Calculated properties

Task: estimate the r²SCAN result for BHf3N2 (Immm, No. 71).
Answer: magnetic moment 0.00 μB/atom

Task: estimate the r²SCAN+rVV10 result for La2O2Te (I4/mmm).
Answer: bulk modulus 75 GPa

Q: What does strained cells' levels (r²SCAN, without spin-orbit coupling) give for Sb2Te3 (diantimony tritelluride) (P-3m1, No. 164) (temperature: 300, bands: hse06, carriers: holes, doping: 19)?
A: The holes' deformation potential is 6.2 eV.

Task: estimate the r²SCAN result for N4W2Zr (Pmc21, No. 26).
Answer: formation energy -1.09 eV/atom

Q: What does HSE06 give for TmOBr (P4/nmm) (remark: 4f levels left out)?
A: The calculated least direct gap is 5.65 eV.

Q: What does r²SCAN+U give for Cu2O8Pd3 (Pmn21, No. 31)?
A: The largest atomic moment is 0.68 μB, the magnetisation is 0.00 T and the lead of parallel spins over the best other order is -5 meV per magnetic atom.

Q: What does r²SCAN give for a (321)-oriented surface of Ca7Pd8Y (Pm-3m, No. 221)?
A: The surface energy is 0.87 J/m2.

Task: estimate the r²SCAN result for HfO6Pt2 (Pmn21, No. 31).
Answer: density 10.81 g/cm³, energy above competing phases 29 meV/atom and cohesive energy 5.52 eV/atom

Task: estimate the r²SCAN result for a (021)-oriented surface of AuCs9O (Cmmm, No. 65).
Answer: surface energy 0.07 J/m2

Q: What does r²SCAN give for Ge5N8Zn2 (P21/m, No. 11)?
A: The magnetic moment is 0.00 μB/atom.

Task: estimate the HSE06 result for O8V2W (Cmm2, No. 35).
Answer: calculated least direct gap 2.95 eV

Task: estimate the r²SCAN result for GaSiTm (P-6m2, No. 187) (remark: 4f moments left out).
Answer: magnetic moment 0.00 μB/atom